When the band of the antisymmetric C-H stretch of CH2 bonded to two C (mixed with the antisymmetric C-H stretch of CH2 bonded to C and Si; one mode per cell) at the reacting site after the step O-H* + Si(nPr)(OMe)3 → O-Si(nPr)(OMe)2* + MeOH on OH-terminated amorphous SiO₂ (4.1 OH nm⁻²) (1.5 nm² per periodic cell) is calculated with rev-vdW-DF2 (remark: not checked against measurements; one small patch, and a learned potential made the glass; the product may have lower forms), the infrared intensity per cell for polarization perpendicular to the surface is 3.5 km/mol.
We ran r2SCAN+rVV10 on the reaction Al-O + CH3OH → Al-OCH3 + H-O of one molecule with one Al-O bond in amorphous Al2O3 (at one 1.91 Å bond picked as typical, with the attacked Al bonded to 5 O, and the leaving O to 4 Al at angles of 91°, 92° and 156° to the bond) (remark: this method missed its lab check on reaction energies; a learned potential made the glass; other bonds change too; the search is unsure in glasses with a metal; the attacked bond doesn't fully break; includes a lasting rearrangement of the glass) and found that its energy of reaction from the separated gas molecule and glass, negative when energetically favored is 3.35 eV.
When the reaction Mo(NMe2)4 → C8H23MoN4* + H* (by C-H scission; Mo(NMe2)4 = tetrakis(dimethylamido)molybdenum) on clean W(110) surface (1.13 nm² periodic slab, gas held at 10 Pa) is calculated with transition-state theory on rev-vdW-DF2//r2SCAN+rVV10 (remark: this method missed its lab check on sticking probabilities; a lower, reacted state exists; other bonds change too; the adsorbed molecule has a nearly broken bond; with estimated vibrations), the log10 of the site-normalized net reaction rate in s⁻¹ at 150 °C, with competing channels neglected is 4.2, the log10 of the site-normalized net reaction rate in s⁻¹ at 250 °C, with competing channels neglected is 4.1, the log10 of the site-normalized net reaction rate in s⁻¹ at 350 °C, with competing channels neglected is 4.1 and the log10 of the site-normalized net reaction rate in s⁻¹ at 450 °C, with competing channels neglected is 4.1.
When the reaction RuO4 → RuO3* + O* at a full inhibitor layer of isopropanol (bound by iPrOH → C3H7O* + ½ H2; 3.8 per nm²) on clean Ru(0001) surface (in-plane cell area 1.57 nm²) is calculated with r2SCAN+rVV10 (remark: not checked against measurements; the inhibitors move aside, over an unknown barrier), the adsorbed-product state energy with respect to the isolated reactants is -5.62 eV.
When bis(acetylacetonato)dioxomolybdenum adsorbed on a full inhibitor layer of aniline (bound by aniline → C6H6N* + ½ H2; 2.6 per nm²), less one molecule per cell, on clean Mo(110) surface (in-plane cell area 1.54 nm²) is calculated with rev-vdW-DF2//r2SCAN+rVV10 (remark: not checked against measurements), the molecular adsorption energy, E(surface + molecule) − E(surface) − E(molecule) is -4.85 eV.
We ran rev-vdW-DF2//r2SCAN+rVV10 on the reaction SiH3CH3(g) → SiH3* + CH3* (dissociative adsorption) at two neighbouring top atoms (bare Si and bare Si) on otherwise H-terminated Si(111) (in-plane supercell area 1.15 nm²) (remark: r2SCAN+rVV10 missed its lab check on barriers) and found that its transition-state energy relative to the adsorbed state is 1.01 eV, its E_TS relative to separated reactants is 0.48 eV, its reverse barrier is 3.06 eV and its ΔE‡_overall, largest rise from any state to a subsequent one is 1.01 eV.
We ran LAK on r2SCAN geometries on an O atom (bonded to 2 In and 1 Zn; 3.95 Å from the defect) at interstitial H (charge -1; as a hydroxyl; nearest metals In at 2.4 Å, In at 2.5 Å, Zn at 2.6 Å, Zn at 2.8 Å and Ga at 3.1 Å) in a-InGaZnO₄ at a low density of 5.24 g/cm³ (remark: such values missed their lab check; a learned potential made the glass; metals trap two of the electrons, and in HSE06 such forms are almost never as stable as charge +1; includes a lasting rearrangement of the glass) and found that its ¹⁷O QCC (C_Q) is 5.38 MHz.
When C₂H₄* dissociation to CH₂CH* + H* on CH/Rh(111) with 4.0 CH species/nm² (slab cell with a surface area of 1.01 nm²) is calculated with harmonic transition-state theory on RPBE//rev-vdW-DF2 (remark: any barrier to entering the layer is left out), the log10 of the probability of reaction per impinging gas molecule at 300 °C, provided the layer does not block it is -5.2.
We ran r2SCAN+rVV10 on the removal of one surface atom as H2O(g) on hydroxylated monoclinic ZrO₂(1̄11) with 4.5×10¹⁴ bridging OH/cm², after adsorbing 1.5×10¹⁴ HCl/cm² (1.33 nm² slab cell) (remark: not checked against measurements; a rebuilt layer, which a real surface needn't reach; an upper bound) and found that its E_rem, lowest value among the sites found, any ligands sourced from the surface is 1.18 eV.
When gaseous SnH3(NMe2) (name: (dimethylamido)trihydridotin) is calculated with binary-encounter-Bethe (BEB) theory on Hartree-Fock orbitals with an ωB97M-V threshold (remark: not checked against measurements), the Maxwellian electron-impact ionization rate coefficient at T_e = 2 eV is 4.9e-16 m³/s, the Maxwellian electron-impact ionization rate coefficient at T_e = 3 eV is 3.3e-15 m³/s, the Maxwellian electron-impact ionization rate coefficient at T_e = 5 eV is 1.9e-14 m³/s and the Maxwellian electron-impact ionization rate coefficient at T_e = 10 eV is 9.4e-14 m³/s.
We ran PBEsol ΔSCF on r2SCAN+rVV10 geometries on a Cl atom (in Cl4Ta; bonded to Ta, and to Hf of the surface; Cl-Ta 2.44 Å, Cl-surface Hf 2.81 Å) of the adsorbed product of the step O-H* + TaCl5 → O-TaCl4* + HCl on hydroxylated (1̄11) surface of monoclinic HfO₂ with 2.3 terminal and 2.3 bridging OH groups per nm² (surface coverage 0.76 nm⁻²) (remark: not checked against measurements; the product may have lower forms) and found that its Cl 2p3/2 core-electron binding energy (CEBE) shift referenced to the mean CEBE of the inequivalent Cl atoms attached to Ta in an isolated TaCl₅ molecule is -2.24 eV.
We ran scalar-relativistic ωB97M-V on an isolated system of one neutral niobium atom and one neutral tellurium atom (state: lowest found, energy reference: free atoms) (remark: not checked against measurements) and found that its energy relative to the separated atoms at R = 2.4 Å is -3.419 eV.
When one Li atom on substrate-free monolayer 1H-WS₂ with one vacant W site is calculated with rev-vdW-DF2 on r2SCAN+rVV10 geometries (remark: the same calculation in r2SCAN+rVV10 missed its lab check), the E_bind at the most favourable binding site, free-atom reference, positive when bound is 4.11 eV, the relative energy of the permeation transition state (reference: isolated atom) is -3.37 eV, the ΔE_min (ref. adatom on pristine sheet) is -2.82 eV and the saddle-point energy for permeation through the sheet, relative to an adatom on the pristine sheet is -2.08 eV.
When a C atom (in C5H13O2Si; bonded to 3 H and O; 2.1 Å above the adsorbate-free surface's top heavy atom) of the adsorbed product of the step N-H* + Si(nPr)(OMe)3 → N-Si(nPr)(OMe)2* + MeOH on β-Si₃N₄ (0001) with surface densities of 6.0 nm⁻² for NH₂ and 6.0 nm⁻² for NH (surface coverage 0.67 nm⁻²) is calculated with HSE06 ΔSCF on r2SCAN+rVV10 geometries (remark: its lab check passed, but had no case like this; the product may have lower forms), the C 1s BE (vs. E_vac of the adsorbate-free surface, one-point calibration to experiment) is 290.64 eV.
We ran r2SCAN+rVV10 on a surface Ir atom (bonded to H and 9 Ir, and to Si of the adsorbate; 1.1 Å below the adsorbate-free surface's top heavy atom; one of 2 alike) beside reacted SiH3(NiPr2) (split into C6H14NSi (on Ir and O), 2 × H (on Ir) and OH (with O from the slab, with no bond to the surface)) on Ir(111)-(2×2)-O (θ = 1/4, fcc sites) (surface coverage 0.98 nm⁻²) (remark: other products may be lower) and found that its d(Ir–H) is 1.60 Å, its length of the shortest iridium–iridium bond is 2.72 Å, its maximum Ir–Ir bond length is 2.83 Å and its d(Ir–Si_ads) is 2.41 Å.
We ran CCSD(T)//ωB97X-D3(BJ) on the gas-phase ion-pair formation e⁻ + BH2(OEt) → BH(OEt)⁺ + H⁻ + e⁻ (remark: not checked against measurements) and found that its 0 K thermochemical threshold energy is 9.86 eV.
We ran r²SCAN on the 78 O atoms in amorphous In-Zn-O with In:Zn = 1:5 (pristine, quenched model 1) (remark: not checked against measurements; a learned potential made the glass) and found that its mean initial-state O 1s core-level shift (CLS) of the 9 sites with 2 In and 2 Zn nearest neighbours, relative to the mean binding energy of all O sites is 0.07 eV, its mean initial-state O 1s core-level shift (CLS) of the 4 sites with 1 In and 2 Zn nearest neighbours, relative to the mean binding energy of all O sites is -0.46 eV, its mean initial-state O 1s core-level shift (CLS) of the 32 sites with 1 In and 3 Zn nearest neighbours, relative to the mean binding energy of all O sites is 0.04 eV, its mean O 1s core-level binding-energy shift in the initial-state approximation for the 25 sites bonded to 4 Zn, with respect to the mean of all O sites is -0.04 eV and its mean O 1s core-level binding-energy shift in the initial-state approximation for the 3 sites bonded to 5 Zn, with respect to the mean of all O sites is 0.30 eV.
We ran HSE06 on r2SCAN geometries on an O atom (bonded to 1 In and 2 Ga; 3.32 Å from the defect) at interstitial H (charge -1; as a hydroxyl; nearest metals Ga at 2.5 Å, In at 2.6 Å, Ga at 2.7 Å, Ga at 3.0 Å and Ga at 3.1 Å) in amorphous In-Ga-O with In:Ga = 1:5 (remark: such values missed their lab check; a learned potential made the glass; metals trap two of the electrons, and in HSE06 such forms are almost never as stable as charge +1) and found that its ¹⁷O QCC (C_Q) is 4.61 MHz.
When HF₂⁻ attack on the H-rich nitride or polysilazane model cluster SiH₂(NH₂)-NHSiH₃ in water with rupture of the Si–N bond (extra explicit waters: 3, etchant: 1 M, mechanism: associative) is calculated with PBE0-D3(BJ)/SMD//B3LYP-D4 (remark: this method missed its lab check; probably overstates the barrier, as another protonated group would leave first; ωB97M-V's Si-N barriers are far below those from measured etch rates), the Δ‡G at 25 °C (greatest increase from the reactants or any preceding local minimum) is 47.4 kJ mol⁻¹ and the log10 of the per-bond transition state theory rate in s⁻¹ at 25 °C in 1 M etchant is 4.5.
We ran B2GP-PLYP-D3(BJ)//ωB97X-D3(BJ) on the gas-phase dissociative electron attachment e⁻ + SiHMe(OEt) → SiHMe + OEt⁻ (remark: not checked against measurements) and found that its 0 K thermochemical threshold energy is 2.23 eV.
We ran harmonic transition-state theory on optB88-vdW//rev-vdW-DF2 on the decomposition of adsorbed Si₃H₈ to adsorbed SiH₃SiHSiH₃ and adsorbed H on silicon-terminated TiSi(210) (indexed with b < c < a) (remark: the same calculation in rev-vdW-DF2 missed its lab check on barriers; it probably has a faster way to split) and found that its log10(k_rev/s⁻¹) at 300 °C, per site at unit coverages is 7.1 and its log10 of the probability of reaction per surface impingement from the gas at 300 °C is 0.0.
We ran RPBE on WSi₂ (C11b), (114)[11̄0] symmetric tilt GB, As on Si site (one solute per 0.82 nm² of boundary area) (remark: not checked against measurements) and found that its ΔW_sep per solute atom (Rice-Wang), solute at the most stable site of either fracture surface, negative for embrittlement is -1.36 eV.